DFT results

According to r2SCAN-D4//ωB97X-D3(BJ), the gas-phase dissociative ionization e⁻ + TaF5(py) → TaF4(py)⁺ + F + 2 e⁻ (py: pyridine) (remark: not checked against measurements) has a minimum energy thermochemically required for the reaction at 0 K of 12.30 eV. At the ωB97M-V//ωB97X-D3(BJ) level, the gas-phase reaction e + BS → B⁺ + S + 2e (remark: not checked against measurements) shows a minimum energy thermochemically required for the reaction at 0 K of 13.98 eV. According to B2GP-PLYP-D3(BJ)//ωB97X-D3(BJ), the gas-phase dissociative ionization e⁻ + InMe2(NH3) → InMe(NH3)⁺ + CH3 + 2 e⁻ (remark: not checked against measurements) has a minimum energy thermochemically required for the reaction at 0 K of 7.71 eV. According to r2SCAN-D4//ωB97X-D3(BJ), the gas-phase dissociative ionization e⁻ + Rh(SiH3)(CO)3 → Rh(CO)3 + SiH3⁺ + 2 e⁻ (remark: not checked against measurements) has a minimum energy thermochemically required for the reaction at 0 K of 11.05 eV. At the PBE0-D3(BJ)//ωB97X-D3(BJ) level, the gas-phase dissociative ionization e⁻ + CHF2OCH3 → CHF2O⁺ (rearranged) + CH3 + 2 e⁻ (parent molecule: difluoromethyl methyl ether) shows a minimum energy thermochemically required for the reaction at 0 K of 11.13 eV. At the ωB97M-V//ωB97X-D3(BJ) level, the gas-phase dissociative electron attachment e⁻ + nBuOH → CH3CH2CH2CHOH⁻ + H (parent molecule: 1-butanol) (remark: not checked against measurements) shows a minimum energy thermochemically required for the reaction at 0 K of 4.10 eV. According to PBE0-D3(BJ)//ωB97X-D3(BJ), the gas-phase ion-pair formation e⁻ + In(allyl)Me → InMe⁺ + allyl⁻ + e⁻ (remark: not checked against measurements) has a minimum energy thermochemically required for the reaction at 0 K of 7.43 eV. At the PBE0-D3(BJ)//ωB97X-D3(BJ) level, the gas-phase dissociative ionization e⁻ + Si(NMe2)3(OEt) → Si(NMe2)3 + OEt⁺ (rearranged) + 2 e⁻ (remark: not checked against measurements) shows a minimum energy thermochemically required for the reaction at 0 K of 11.26 eV. At the PBE0-D3(BJ)//ωB97X-D3(BJ) level, the gas-phase dissociative ionization e⁻ + GaMe2(dmae) → GaMe(dmae) + CH3⁺ + 2 e⁻ (dmae: 2-dimethylaminoethoxo) (remark: not checked against measurements) shows a minimum energy thermochemically required for the reaction at 0 K of 13.18 eV. According to B2GP-PLYP-D3(BJ)//ωB97X-D3(BJ), the gas-phase ion-pair formation e⁻ + ZnMe(NHtBu) → Zn(NHtBu)⁺ + CH3⁻ + e⁻ (remark: not checked against measurements) has a minimum energy thermochemically required for the reaction at 0 K of 10.53 eV. At the PBE0-D3(BJ)//ωB97X-D3(BJ) level, the gas-phase dissociative ionization e⁻ + SiF2(OMe) → SiF(OMe)⁺ + F + 2 e⁻ (remark: not checked against measurements) shows a minimum energy thermochemically required for the reaction at 0 K of 13.87 eV. At the PBE0-D3(BJ)//ωB97X-D3(BJ) level, the gas-phase ion-pair formation e⁻ + AlH2(NEt2) → AlH2⁻ + NEt2⁺ (rearranged) + e⁻ (remark: not checked against measurements) shows a minimum energy thermochemically required for the reaction at 0 K of 7.95 eV. According to B2GP-PLYP-D3(BJ)//ωB97X-D3(BJ), the gas-phase dissociative ionization e⁻ + CuH(acac) → Cu(acac)⁺ + H + 2 e⁻ (acac: acetylacetonato) (remark: not checked against measurements) has a minimum energy thermochemically required for the reaction at 0 K of 9.59 eV. According to CCSD(T)//ωB97X-D3(BJ), the gas-phase dissociative electron attachment e⁻ + Te(SiH3)Cl → TeCl⁻ + SiH3 (remark: not checked against measurements) has a minimum energy thermochemically required for the reaction at 0 K of 0.16 eV. At the B2GP-PLYP-D3(BJ)//ωB97X-D3(BJ) level, the gas-phase dissociative ionization e⁻ + SeCl(NHMe) → Se(NHMe)⁺ + Cl + 2 e⁻ (remark: not checked against measurements) shows a minimum energy thermochemically required for the reaction at 0 K of 10.51 eV. According to r2SCAN-D4//ωB97X-D3(BJ), the gas-phase dissociative electron attachment e⁻ + SiMe(NCO) → SiMe⁻ + NCO (remark: not checked against measurements) has a minimum energy thermochemically required for the reaction at 0 K of 3.69 eV. At the CCSD(T)//ωB97X-D3(BJ) level, the gas-phase dissociative electron attachment e⁻ + Nb(NtBu)H → NbH + NtBu⁻ (remark: not checked against measurements; some of this molecule's thresholds have a large triples correction) shows a minimum energy thermochemically required for the reaction at 0 K of 5.37 eV. At the PBE0-D3(BJ)//ωB97X-D3(BJ) level, the gas-phase ion-pair formation e⁻ + nPrOH → CH3CH2CHOH⁺ + H⁻ + e⁻ (parent molecule: 1-propanol) (remark: not checked against measurements) shows a minimum energy thermochemically required for the reaction at 0 K of 9.79 eV. According to r2SCAN-D4//ωB97X-D3(BJ), the gas-phase dissociative ionization e⁻ + GeCl2(SMe2) → GeCl(SMe2)⁺ + Cl + 2 e⁻ (remark: not checked against measurements) has a minimum energy thermochemically required for the reaction at 0 K of 10.37 eV. At the CCSD(T)//ωB97X-D3(BJ) level, the gas-phase dissociative ionization e⁻ + H2NCH2CH2NH2 → NH2CH2CH2NH⁺ (rearranged) + H + 2 e⁻ (parent molecule: ethylenediamine) shows a minimum energy thermochemically required for the reaction at 0 K of 9.28 eV. At the ωB97M-V//ωB97X-D3(BJ) level, the gas-phase dissociative electron attachment e⁻ + HNEtMe → NEtMe⁻ + H (parent molecule: ethylmethylamine) (remark: not checked against measurements) shows a minimum energy thermochemically required for the reaction at 0 K of 3.35 eV. According to PBE0-D3(BJ)//ωB97X-D3(BJ), the electron-induced heterolysis HfCl(OH) → HfCl⁺ + OH⁻ in the gas phase (remark: not checked against measurements; the spin-orbit correction may lower a closed shell slightly too much) has a minimum energy thermochemically required for the reaction at 0 K of 10.94 eV. At the r2SCAN-D4//ωB97X-D3(BJ) level, the gas-phase dissociative ionization e⁻ + NHSiMe3 → SiMe3 + NH⁺ + 2 e⁻ (parent molecule: trimethylsilylaminyl radical) (remark: not checked against measurements; a ground state's spin is unsure) shows a minimum energy thermochemically required for the reaction at 0 K of 17.47 eV. According to ωB97M-V//ωB97X-D3(BJ), the gas-phase ion-pair dissociation e⁻ + WOS2 → WOS⁺ + S⁻ + e⁻ (remark: not checked against measurements) has a minimum energy thermochemically required for the reaction at 0 K of 10.78 eV.